DFT-r2SCAN predicts that interstitial hydrogen in amorphous InGaZnO₄ quenched at 3 K/ps (mean over O sites with In1Ga1Zn1 coordination) (remark: a learned potential made the glass; not checked against measurements) has an energy relative to the average O site, charge +1 of -0.10 eV. optB88-vdW//r2SCAN+rVV10 gives a full inhibitor layer of aniline (bound by aniline + Cl* → C6H6N* + HCl) on α-cristobalite SiO₂(101) at a coverage of 4.9 Cl nm⁻² (A = 1.63 nm², θ = 4.9 molecules nm⁻²) (remark: r2SCAN+rVV10 missed its lab check on layers' densities and losses; this layer may not form) an average reaction energy per molecule of -0.18 eV and a reaction energy of re-inserting the least stable molecule into the layer of -0.29 eV.